Simulation summary

compound & space group & theory & result \\
\hline
CaCd3Se4 & P-43m, No. 215 & Boltzmann equation in r²SCAN+rVV10 & r2SCAN BTE coherent share of κ_lat at 300 K 5.00 %; κ_ph anisotropy ratio (max/min, 300 K, r2SCAN-BTE) 1.00; κ_lat along the lowest-conductivity axis (T = 300 K, BTE, r²SCAN) 2.23 W m-1 K-1; r2SCAN Boltzmann-equation mean phonon linewidth relative to frequency at 300 K 2.80 %; direction-averaged lattice thermal conductivity κ_L at 300 K from dispersion-corrected r2SCAN 2.23 W m-1 K-1 \\
ilmenite-type ZnSnO3 & R-3, No. 148 & Boltzmann equation in r²SCAN & r2SCAN BTE coherent share of κ_lat at 300 K 4.81 %; κ_ph anisotropy ratio (max/min, 300 K, r2SCAN-BTE) 1.34; κ_lat along the lowest-conductivity axis (T = 300 K, BTE, r²SCAN) 5.62 W m-1 K-1; r2SCAN Boltzmann-equation mean phonon linewidth relative to frequency at 300 K 2.28 %; isotropic average of the lattice thermal conductivity at 300 K at the r2SCAN level 6.9 W m-1 K-1 \\
orthorhombic Bi2SiO5 & Cmc2_1, No. 36 & Boltzmann equation in r²SCAN & r2SCAN BTE coherent share of κ_lat at 300 K 22.74 %; κ_ph anisotropy ratio (max/min, 300 K, r2SCAN-BTE) 3.03; κ_lat along the lowest-conductivity axis (T = 300 K, BTE, r²SCAN) 1.06 W m-1 K-1; r2SCAN Boltzmann-equation mean phonon linewidth relative to frequency at 300 K 4.21 %; isotropic average of the lattice thermal conductivity at 300 K at the r2SCAN level 2 W m-1 K-1 \\
MgAl2SnN4 & I-42m, No. 121 & Boltzmann equation in r²SCAN & r2SCAN BTE coherent share of κ_lat at 300 K 0.17 %; κ_ph anisotropy ratio (max/min, 300 K, r2SCAN-BTE) 1.09; κ_lat along the lowest-conductivity axis (T = 300 K, BTE, r²SCAN) 72.67 W m-1 K-1; r2SCAN Boltzmann-equation mean phonon linewidth relative to frequency at 300 K 0.26 %; isotropic average of the lattice thermal conductivity at 300 K at the r2SCAN level 74.8 W m-1 K-1 \\
SrMg2P2 & P-3m1, No. 164 & Boltzmann equation in r²SCAN+rVV10 & r2SCAN BTE coherent share of κ_lat at 300 K 0.96 %; ratio of the largest to the smallest principal lattice thermal conductivity at 300 K in r2SCAN with van der Waals interactions 1.24; vdW-corrected r2SCAN phonon thermal conductivity κ_ph in the direction of poorest heat conduction at 300 K 6.77 W m-1 K-1; average frequency-normalised phonon broadening at 300 K from r2SCAN including dispersion interactions 1.1 %; average lattice thermal conductivity at 300 K from the Boltzmann transport equation with r2SCAN 7.86 W m-1 K-1 \\
Al2GeS & I-42d, No. 122 & Boltzmann equation in r²SCAN & r2SCAN BTE coherent share of κ_lat at 300 K 1.48 %; κ_ph anisotropy ratio (max/min, 300 K, r2SCAN-BTE) 1.06; κ_lat along the lowest-conductivity axis (T = 300 K, BTE, r²SCAN) 16.38 W m-1 K-1; r2SCAN Boltzmann-equation mean phonon linewidth relative to frequency at 300 K 0.72 %; average lattice thermal conductivity at 300 K from the Boltzmann transport equation with r2SCAN 16.72 W m-1 K-1 \\
zircon-type ScVO4 & - & Boltzmann equation in r²SCAN & r2SCAN BTE coherent share of κ_lat at 300 K 19.40 %; κ_ph anisotropy ratio (max/min, 300 K, r2SCAN-BTE) 1.04; κ_lat along the lowest-conductivity axis (T = 300 K, BTE, r²SCAN) 3.79 W m-1 K-1; r2SCAN Boltzmann-equation mean phonon linewidth relative to frequency at 300 K 3.95 %; isotropic average of the lattice thermal conductivity at 300 K at the r2SCAN level 3.9 W m-1 K-1 \\
KInTe2 & I4/mcm, No. 140 & Boltzmann equation in r²SCAN+rVV10 & r2SCAN BTE coherent share of κ_lat at 300 K 3.00 %; κ_ph anisotropy ratio (max/min, 300 K, r2SCAN-BTE) 2.83; κ_lat along the lowest-conductivity axis (T = 300 K, BTE, r²SCAN) 1.10 W m-1 K-1; r2SCAN Boltzmann-equation mean phonon linewidth relative to frequency at 300 K 2.40 %; average lattice thermal conductivity at 300 K from the Boltzmann transport equation with r2SCAN 1.77 W m-1 K-1 \\